orthorhombic Rb2Mo2O7 (rubidium dimolybdate) (Ama2); DFT (r2SCAN); Rb 4p orbital occupancy per atom: 6.0; centre of gravity of the occupied Rb 4p states with respect to the top of the valence band: -8.08 eV; Mo 4d orbital occupancy per atom: 3.4; centre of gravity of the occupied Mo 4d states with respect to the top of the valence band: -3.29 eV; O 2p orbital occupancy per atom: 4.8; centre of gravity of the occupied O 2p states with respect to the top of the valence band: -1.62 eV
cubic perovskite RbPbF3 (Pm-3m); DFT (r2SCAN); bulk modulus B: 45 GPa
6H-perovskite Ba3CeRu2O9; DFT (r2SCAN); Ru 4d orbital occupancy per atom: 5.9; centre of gravity of the occupied Ru 4d states with respect to the top of the valence band: -4.04 eV; O 2p orbital occupancy per atom: 4.9; centre of gravity of the occupied O 2p states with respect to the top of the valence band: -3.80 eV
tetragonal FePd3Zn2 (P4/mmm); DFT (r2SCAN); net magnetic moment μ: 0.00 Bohr magnetons per atom
Mg6CrVO8 (P4/mmm); r2SCAN+U; net magnetic moment μ: 0.06 Bohr magnetons per atom
tetragonal SrCa8Mg4 (I4/mmm); DFT (r2SCAN); density of electronic states at ε_F: 0.86 per eV per atom
monoclinic YGa3Si (C2/m); DFT (r2SCAN); Si–Si nearest-neighbor distance: 2.34 angstrom; Ga–Ga nearest-neighbor distance: 2.38 angstrom; shortest Y–Ga distance: 2.89 angstrom
rhombohedral GeAs (germanium arsenide) (R3m); r2SCAN+rVV10; V/N: 24.1 Å³/atom